Simulation summary

Q: What does r2SCAN give for Li2CeMgSe4 (P2/m)?
A: The hole mass (at 3° from [101]) is 0.52 m_e, the hole mass (at 3° from [10−1]) is 1.3 m_e and the hole mass (along b) is 2.0 m_e.

Task: estimate the r2SCAN result for HfTi5Ru6 (Immm).
Answer: volume 15 Å³/atom

Q: What does r2SCAN give for Na3Ag3ZnF8 (R-3m)?
A: The distance to the next valence band is 0.00 eV.

Q: What does r2SCAN give for monoclinic NdNbO4?
A: The hydrostatic bulk modulus is 116 GPa.

Task: estimate the r2SCAN shifted to the HSE06 gap result for YP5O14 (Pnma).
Answer: refractive index at long wavelengths 1.61, electronic permittivity 2.59, refractive index at 589 nm 1.62, birefringence at long wavelengths 0.022, birefringence at 589 nm 0.023 and Abbe number 80

Q: What does r2SCAN give for Pd4Ag3Bi (I4/mmm) (remark: elastically unstable)?
A: The elastic constant (C11) is 211 GPa, the elastic constant (C12) is 58.7 GPa, the elastic constant (C13) is 111 GPa, the elastic constant (C33) is 173 GPa, the elastic constant (C44) is 51.1 GPa and the elastic constant (C66) is -5.9 GPa.

Q: What does r2SCAN give for IrZnIn2 (P63/mmc)?
A: The interband ε2 (0.5 eV) is 12, the interband ε2 (0.75 eV) is 14, the interband ε2 (1 eV) is 15, the interband ε2 (1.25 eV) is 14, the interband ε2 (1.5 eV) is 11 and the interband ε2 (2 eV) is 15.

Task: estimate the r2SCAN result for Y5Ir4Si10 (P4/mbm).
Answer: density 7.32 g/cm³